DFT results

- cubic NbO(110)/monoclinic NbSe₃(001) interface: r2SCAN+rVV10 ideal work of separation (W_sep) 1.47 J m-2, d_min (film–substrate) 2.53 Å, contact potential difference -2.86 eV
- icosahedral boron arsenide (B₆As), vacant As site (Va_As): r2SCAN with HSE06 band edges (remark: further charges may be stable) (1−/0) thermodynamic transition level below the conduction band edge 0.85 eV, (2−/1−) thermodynamic transition level below the conduction band edge 0.33 eV
- Ba₂Ag₄Sn₃Bi (space group P-4m2, tetragonal): r²SCAN stiffness coefficient c44 14.2 GPa
- Cs₂Pr₂NpSe₆ (space group C2/m, monoclinic): r2SCAN+rVV10 (remark: 4f levels left out) formation enthalpy with spin-orbit coupling -1.903 eV per atom